DFT results

| crystal | space group | case | functional | remark | result |
|---|---|---|---|---|---|
| interstitial sulfur just below the Si/Ti-terminated (210) surface of TiSi | - | axes b < c < a, 1.0 S atoms/nm², most stable site 2.15 to 4.3 Å deep | BEEF-vdW on rescaled rev-vdW-DF2 geometries | the same calculation in rev-vdW-DF2 missed its lab check on pure metals; metastable, as a structure with a displaced host atom lies over 1 eV lower | E_abs (S reference: H2S(g) − H2(g), exothermic if < 0) 2.47 eV; energy relative to the S adatom 4.36 eV |
| pristine Mo(110) | - | loss peak (mostly the C-H stretch of CH3 bonded to C; the higher in wavenumber of 2 such) in the infrared difference spectrum (after less before, reacting groups only, field normal to the surface, 20 cm-1 line width) of the step Et* → CH2=CH2* + H* (earlier: Et is adsorbed alone), 1.1 nm² cell | r²SCAN+rVV10 | such values missed their lab check in r2SCAN+rVV10; the product may have lower forms | band position (harmonic approximation) 3041 1/cm |
| Ta2N (tantalum heminitride) | P-31m, No. 162 | diffusion of interstitial B, at rest B takes a site of N and pushes that atom out, in the fastest direction, within the (001) plane, under 1 bar each of B2H6 and H2, as if the solution stayed dilute and no compound formed | RPBE + harmonic transition-state theory on rescaled r²SCAN geometries and vibrations | not checked against measurements; the lowest interstitial has a host atom off its site, which may take a high barrier to reach; in the undisturbed crystal it would dissolve less, bind to vacancies more strongly and perhaps move faster; reaching this path from the most stable site may cost more; beyond the dilute limit, so only a formal value | common logarithm of the permeability coefficient in atoms per metre per second at 100 °C -13.1; common logarithm of the permeability coefficient in atoms per metre per second at 400 °C 4.9; common logarithm of the permeability coefficient in atoms per metre per second at 800 °C 13.3 |
| amorphous In-Ga-Zn oxide (In:Ga:Zn = 2:1:3) | - | Ga atom (bonded to 4 O; 3.79 Å from the defect) at interstitial H (charge -1; as H on metal; nearest metals In at 1.9 Å, In at 2.0 Å, In at 3.0 Å, Zn at 3.5 Å and Zn at 3.6 Å) | HSE06 on r²SCAN geometries | such values missed their lab check; a learned potential made the glass; usually not the lowest form at this charge; includes a lasting rearrangement of the glass | nuclear quadrupole coupling constant C_Q of ⁷¹Ga 11.7 MHz |
| a Si dangling bond (backed by two Si and one Ge) with P in place of the Si near the interface of SiO2 on Si0.5Ge0.5(001) strained to Si | - | 0.8 Å into the Si0.5Ge0.5 from interface 2 | HSE06 | one site in one model; shallow levels aren't counted | defect charge q stable over the whole Si0.5Ge0.5 bandgap 0.00 e |
| bare Au(111) surface | - | surface Au atom (bonded to 9 Au, and to Mo of the adsorbate; level with the adsorbate-free surface's top heavy atom; Au-Au 2.82 to 2.97 Å, Au-adsorbate Mo 3.12 Å) beside the adsorbed product of the step MoCl5 → MoCl4* + Cl*, coverage 0.86 per nm² | r²SCAN on r²SCAN+rVV10 geometries | the real surface's full reconstruction is left out; the product may have lower forms | Bader effective charge of gold in the ground state 0.00 e; Bader charge of Au with the core hole (hole charge included) 0.33 e |
| pre-reaction complex of Ni(acac)2 with (CH3)3CNH2 in the gas-phase protolysis giving Ni((CH3)3CNH)(acac) and Hacac | - | triplet; Hacac: acetylacetone (enol), acac: acetylacetonate | PW6B95-D3(BJ)//ωB97X-D3(BJ) (ωB97X-V for some structures) | not checked against measurements; a ground state's spin is unsure | 298 K enthalpy referenced to the isolated reactants -88.1 kJ mol⁻¹ |
| 1T-HfS2 monolayer, free-standing, with adjacent upper-face and lower-face S vacancies at minimum separation and one Nb atom | - | - | r²SCAN+rVV10 | not checked against measurements | through-sheet diffusion barrier from where the atom lands 2.12 eV |